PBE run on Sc2TaNbO8 [Cmmm], superlattice with a 2 + 2 repeat finished: energy of formation = -3.1 eV/atom
MACE-MPA-0+D3(BJ) (machine-learned potential) run on KNaLi2Te2 [Pmma], 1 + 1 superlattice finished: energy of formation = -1.1 eV/atom
MACE-MPA-0 (machine-learned potential) run on NiPdGe2 [P21/m], superlattice with a 1 + 1 repeat finished: energy of formation = -0.4 eV/atom
PBEsol run on Al2LaSbO6 [P4/mmm], 1 + 1 superlattice finished: energy of formation = -2.7 eV/atom